Calculated properties

- O₂ on the hydroxylated (1̄11) facet of monoclinic-phase HfO₂ bearing both terminal (2.3 nm⁻²) and bridging (2.3 nm⁻²) OH, intact molecule, surface coverage 0.76 nm^-2: r2SCAN+rVV10 shortest bond from adsorbate O to surface Hf 2.65 Å, largest change in O-O bond length on adsorption -0.001 Å